{"formula": "cobalt nickel phosphide (CoNiP)", "sg": "P4/nmm, No. 129", "xc": "r2SCAN", "formation enthalpy [eV/atom]": -0.5}
{"formula": "hafnium niobium tin carbide (HfNbSnC)", "sg": "P-3m1, No. 164", "xc": "HSE06", "formation enthalpy [eV/atom]": -0.7}
{"formula": "Ta3Ru", "sg": "Pm-3n", "xc": "PBEsol", "formation enthalpy [eV/atom]": -0.2}
{"formula": "intermetallic AuZn2Ga", "sg": "P4/mmm, No. 123", "xc": "PBEsol", "formation enthalpy [eV/atom]": -0.1}